| Formula | Symmetry | System | Theory | Remark | Result |
|---|---|---|---|---|---|
| CeNiAl3Si | Cm | - | OFR2 | doubtful: the average over energy may be far from the value at the Fermi level itself, and can even change the other way | average DOS within approximately ±0.4 eV of the Fermi level 1.251 states/eV per atom |
| orthorhombic Ta4Nb3WIr2 | Amm2 | - | HSE | - | average DOS within approximately ±0.4 eV of the Fermi level 0.467 states/eV per atom; mixing energy relative to Ta2W2Ir and Ta2Nb2Ir in the I4/mmm structure -23.31 meV atom⁻¹ |
| cubic Fe3Ge | Pm-3m | Na atom occupying a Fe lattice site (Na_{Fe}), on 1 of 24 sublattice sites | GGA-PBEsol | - | average DOS within approximately ±0.4 eV of the Fermi level 0.887 states/eV per atom; spin polarisation near the Fermi level -50.00 %; total spin magnetic moment of the cell 47.46 μB; max. atomic spin moment ms 2.206 μB |
| trigonal LaIrSbO6 | P312 | neutral F in an interstitial position (F_{i}), 27-atom simulation cell | GGA-PBEsol | - | average DOS within approximately ±0.4 eV of the Fermi level 0.420 states/eV per atom; spin polarisation near the Fermi level -37.86 %; total spin magnetic moment of the cell 3.977 μB; max. atomic spin moment ms 0.649 μB |
| triclinic K2N2F | P-1 | - | GGA-PBEsol | - | average DOS within approximately ±0.4 eV of the Fermi level 0.378 states/eV per atom |
| 3R-niobium diselenide | R3m | Ta atom occupying a Nb lattice site (Ta_{Nb}), 14.3% Ta doping | r2SCAN+D3(BJ) | doubtful: the cells may differ in a second way, such as a distortion that only some of them made, so their differences needn't come from the stated change | average DOS within approximately ±0.4 eV of the Fermi level 0.655 states/eV per atom |
| trigonal Hf3Zr2Se6Te4 | P3m1 | - | TASK | - | average DOS within approximately ±0.4 eV of the Fermi level 0.144 states/eV per atom |
| orthorhombic Mg4Pd9AuP4 | Cmmm | middle one of the dopant pairs | HSEsol | - | average DOS within approximately ±0.4 eV of the Fermi level 0.183 states/eV per atom |
| tetragonal HgGeSb2 | I-42d | B atom occupying a Ge lattice site (B_{Ge}), 25% B doping | GGA-PBEsol | - | average DOS within approximately ±0.4 eV of the Fermi level 0.311 states/eV per atom |
| NiAl2Ru2 | P4/m | - | GGA-PBEsol | - | average DOS within approximately ±0.4 eV of the Fermi level 0.658 states/eV per atom |
| Au3Cu2Ge | P4/mmm | - | r2SCAN-L | - | average DOS within approximately ±0.4 eV of the Fermi level 0.325 states/eV per atom |
| tetragonal MgHf2Zr | P4mm | Zn atom occupying a Mg lattice site (Zn_{Mg}), on 1 of 9 sublattice sites | r²SCAN | - | average DOS within approximately ±0.4 eV of the Fermi level 0.877 states/eV per atom |